DFT results

chair graphane (CH)
functional: GW (G0W0@PBE)
theoretical minimum direct band gap: 5.577 eV

PdAuPb4 [I422], +2.4% biaxial strain in the (001) plane, other dimensions held
functional: DFT-r2SCAN
⟨dNN⟩: 3.054 angstrom
shortest Pd–neighbor distance in the first coordination shell: 2.942 angstrom
longest center-to-vertex distance in the Pd coordination polyhedron: 3.110 angstrom

monoclinic GaInSb2 [Pm]
functional: DFT-PBEsol
E_rel (reference: Cm ordering, 58% unlike pairs): 5.054 meV per atom

tetragonal FeRu [P4/mmm], uniaxial strain ∥ [100]: -1%
functional: DFT-PBE
remark: doubtful
near-Fermi-level density of states (DOS, window half-width ≈ 0.2 eV): 1.427 states/eV per atom
average vF: 4.256 10⁵ m/s
E_strained − E_unstrained: 2.051 meV per atom
longitudinal stress in uniaxial tension (+) or compression (−): -5.249 GPa

trigonal AlN2Sc [P3m1], external pressure of 20 GPa
functional: DFT-PBE
low-frequency dielectric constant: 42.7

tetragonal GaSb [P4/nmm], lattice parameters set to AlSb values
functional: rev-vdW-DF2
⟨dNN⟩: 3.044 angstrom
average of the 12 shortest interatomic distances from the Ga site: 3.083 angstrom

Sr2ZrHfO6 [P4/mmm]
functional: MACE-MPA-0 (machine-learned potential)
volume per atom: 14.5 A^3/atom

tetragonal LaRhSi3 [I4mm], sheared by +3.6% between the [100] and [001] axes
functional: DFT-r2SCAN
theoretical Eg: 0.00 eV
experiment: unstrained LaRhSi3 (tI10 (BaNiSn3 type), I4mm): band gap 0 eV (a metal, no gap)

MoSe2, 2D sheet
functional: DFT-PBE
E_vac − E_CBM: 3.86 eV

rhombohedral N2Nb3 [R-3m]
functional: DFT-PBE
volume per atom: 12.6 A^3/atom

Tl3SbTe3 [R3m]
functional: DFT-PBEsol
⟨dNN⟩: 3.023 angstrom
mean radius of the first coordination shell around the tellurium site: 2.818 angstrom

monoclinic Mg5O7Zn2 [C2/m], uniaxial strain ∥ [010]: +4.5%
functional: DFT-r2SCAN
longest center-to-vertex distance in the O coordination polyhedron: 2.206 angstrom
average transverse strain: -1.121 %

SiGe [Pmna], -3% biaxial strain in the (001) plane
functional: DFT-PBEsol
lowest q = 0 optical phonon frequency ν_opt (minus sign if imaginary): 64.23 cm⁻¹

monoclinic MoS6Se2W3 [Cm], uniaxial strain ∥ [001]: -1.6%
functional: rev-vdW-DF2
reciprocal of the direction-averaged inverse hole effective mass: 0.724 m_e

cubic Hf3N4Ti [Pm-3m]
functional: DFT-r2SCAN
volume per atom: 11.1 A^3/atom

tetragonal Ca4O5Zn [I4/mmm], uniaxial strain ∥ [001]: +1.6%
functional: DFT-r2SCAN
electron effective mass: 0.48 m_e

trigonal AgCl2Na [P-3m1]
functional: PW91
remark: doubtful: it includes the strain energy of another functional's geometry
total energy with respect to the P3m1-ordered phase: -1.747 meV per atom

B2 RuTa [Pm-3m]
functional: AM05
remark: doubtful: the cell is unstable against strain in DFT
elastic stiffness coefficient c11: 156.8 GPa
elastic stiffness coefficient c12: 330.4 GPa
elastic stiffness coefficient c44: 92.33 GPa

monoclinic Mg2O5Zn3 [Cm]
functional: MACE-MPA-0 (machine-learned potential)
GH: 44.66 GPa
aggregate Young's modulus Y (VRH): 119.7 GPa

rhombohedral GeSb2Te4 [R-3m], biaxially strained by +1.5% in the (10-10) plane
functional: DFT-r2SCAN
remark: doubtful
near-Fermi-level density of states (DOS, window half-width ≈ 0.2 eV): 0.315 states/eV per atom

rock-salt AsGa [Fm-3m]
functional: DFT-r2SCAN
bulk elastic modulus: 83 GPa
experiment: AsGa (cubic, F-43m): bulk modulus 75 GPa

ScCN [C2/m], on the lattice of ThCN
functional: DFT-r2SCAN
near-Fermi-level density of states (DOS, window half-width ≈ 0.2 eV): 0.875 states/eV per atom

monoclinic CdMg6Se8Zn [C2/m]
functional: DFT-PBE
electron effective mass: 0.23 m_e

orthorhombic GeSi5 [Imm2]
functional: DFT-PBE
reciprocal of the direction-averaged inverse hole effective mass: 0.197 m_e